1. IO2F (Cc): DFT-HSE06 calculated Eg 4.12 eV
2. Mn2Bi2Te5 (P-3m1, trigonal): r2SCAN+rVV10 electron density-of-states effective mass 0.95 m_0, electron effective mass in the lightest direction 0.25 m_0, m*e along the heaviest axis 0.65 m_0, interband spacing to the next-higher band at the electron band edge 0.36 eV, hole density-of-states effective mass 0.90 m_0, hole effective mass in the lightest direction 0.42 m_0
3. NbTaNF7 (Ima2, orthorhombic): r2SCAN+D4 net magnetic moment μ 0.00 μB per atom
4. TaP2 (C2/m, monoclinic): r2SCAN+rVV10 (remark: only rough, in a semimetal) ratio of the two largest principal plasma energies (smaller/larger) 0.75
5. OsAsP (P2/m, monoclinic): DFT-HSE06 calculated min. direct gap 1.59 eV
6. PdRb2H2 (Fdd2, orthorhombic): DFT-r2SCAN formation enthalpy -0.26 eV per atom
7. HfMgF6 (R-3, rhombohedral): r2SCAN+rVV10 cell volume per atom 13.5 Å³/atom
8. Tl2LuLi (P4/mmm, tetragonal): DFT-r2SCAN (remark: the magnetic order is undecided) net magnetic moment μ 0.06 μB per atom
9. LiAsF6 (R-3, rhombohedral): r2SCAN, of the electrons alone, at long wavelengths refractive index anisotropy (Δn) 0.000, optical index n 1.428
10. CuCsSe (Cmcm, orthorhombic): DFT-r2SCAN calculated min. direct gap 2.14 eV
11. LaAuPb2 (P4/nmm): DFT-r2SCAN calculated Eg 0.00 eV
12. Y2GeSbS2 (P-4m2), wavelength: 633, thickness: 10: PBEsol, for the best-conducting or the mean polarisation energy of the lowest-lying plasmon mode for the most conducting or the mean polarization 17.10 eV
13. BeMgBr4 (Cmcm, orthorhombic): rev-vdW-DF2 volumetric mass density 3.90 g/cm³, decomposition energy ΔEd (compound minus competing phases) 62 meV per atom
14. SrPtSb-type PtBaAs: anisotropic Eliashberg theory in PBEsol Tc (aniso. Eliashberg) 5.6 K
15. Na2AlSi (P4/nmm), compare: mixture: RPBE volume calculated with the RPBE functional 26.03 Å³/atom, ΔEf (RPBE) -0.049 eV per atom
16. ZnTl4Cl6 (Pmn21, orthorhombic): r2SCAN+rVV10 pressure coefficient of the mean refractive index 61.93 10⁻³ per GPa, largest stress-optical coefficient 26.4 per TPa, maximum acousto-optical figure of merit n⁶p²/(ρv³) for longitudinal sound waves 150.6 10⁻¹⁵ s³/kg, maximum n⁷p²/(ρv) for Brillouin scattering 821.2 10⁻⁹ m² s/kg